Calculated properties

When Se vacancy in MgZnSe2 [Cm] (site 2a at 0.93 0 0.32) is calculated with DD-RSH-CAM, the ε(2+/0) − Ev is 2.25 eV, the Ec − ε(2+/0) is 1.52 eV, the ε(0/−) − Ev is 3.38 eV, the Ec − ε(0/−) is 0.40 eV, the ε(−/2−) − Ev is 3.50 eV and the Ec − ε(−/2−) is 0.28 eV.

We ran hybrid DFT (HSE06) on a C antisite on the Al site (C_Al) in ScAl3C3 [P6_3/mmc, #194] (2c position, (x, y, z) = (1/3, 2/3, 0.25)) (remark: further charges may be stable) and found that its ε(+/0) − Ev is 0.74 eV and its Ec − ε(+/0) is 0.00 eV.

When Be at the B position (Be_B) in Zn4B6O13 [I-43m, #217] is calculated with hybrid DFT (HSE06) (remark: further charges may be stable), the ε(0/−) − Ev is 1.06 eV and the Ec − ε(0/−) is 4.42 eV.

We ran hybrid DFT (HSE06) on Cr at the Li position (Cr_Li) in ferroelectric lithium metaniobate [R3c, #161] (remark: further charges may be stable) and found that its ε(2+/+) − Ev is 4.51 eV and its Ec − ε(2+/+) is 0.61 eV.

When Mg on Sc's site in ScAl7N8 [Cm] is calculated with hybrid DFT (HSE06) (remark: further charges may be stable), the ε(0/−) − Ev is 0.90 eV and the Ec − ε(0/−) is 4.48 eV.

When Li at the Be position (Li_Be) in BeCN2 [I-42d, #122] is calculated with hybrid DFT (HSE06), the ε(0/−) − Ev is 0.68 eV and the Ec − ε(0/−) is 5.12 eV.

We ran r²SCAN with HSE06 band edges on Sr vacancy in brownmillerite Sr2In2O5 [Ima2] (remark: further charges may be stable) and found that its ε(−/2−) − Ev is 0.59 eV and its Ec − ε(−/2−) is 1.72 eV.

When a S self-interstitial (S_i) in sodium metathioborate (NaBS2) [R-3c, #167] is calculated with r²SCAN with HSE06 band edges, the ε(2+/+) − Ev is 0.34 eV, the Ec − ε(2+/+) is 3.16 eV, the ε(+/0) − Ev is 0.54 eV, the Ec − ε(+/0) is 2.95 eV, the ε(0/2−) − Ev is 1.98 eV and the Ec − ε(0/2−) is 1.52 eV.